HSE gives hcp Al [P63/mmc] (+3.6% shear strain between [1-100] and [0001]) (remark: without LO-TO splitting) a top optical phonon of 311 cm⁻¹.